Computed values

| formula | system | method | remark | result |
|---|---|---|---|---|
| gaseous CoCp(CO)(py) | name: carbonyl(cyclopentadienyl)(pyridine)cobalt | ωB97X-D3(BJ) | a ground state's spin is unsure | ZPE 4.981 eV |
| amorphous SiO2 bearing 4.1 fluorine atoms per square nanometer | C atom (bonded to 3 H and N; one of 3 alike) of intact adsorbed NMe3, coverage 0.69 per nm² | PBEsol ΔSCF on r²SCAN+rVV10 geometries | its lab check passed, but had no case like this; one small patch, and a learned potential made the glass; the surface is metastable, as it has a lower form | binding energy Eb of the carbon 1s level with respect to the vacuum level of the surface without adsorbates (calibrated to one measured line) 292.25 eV |